{"formula": "WMoGe2Si2", "sg": "Amm2", "case": "Zr substituting for W, 1 in 6", "xc": "DFT (r2SCAN)", "substitution energy [eV]": -0.20}
{"formula": "Cr3Ir", "sg": "Pm-3n", "case": "Ta_Cr, 1 of 24 replaced", "xc": "DFT (r2SCAN)", "substitution energy [eV]": -0.50}
{"formula": "cristobalite-type PNO", "sg": "I2_12_12_1", "case": "As_P, 1 of 12 replaced", "xc": "r2SCAN+D3(BJ)", "remark": "doubtful: it includes the strain energy of another functional's geometry", "substitution energy [eV]": 3.37}
{"formula": "rock-salt CrN", "sg": "Fm-3m", "case": "Pt substituting for Cr, 1 in 16", "xc": "DFT (LDA)", "remark": "not the ground state; doubtful: it includes the strain energy of another functional's geometry", "substitution energy [eV]": 4.65}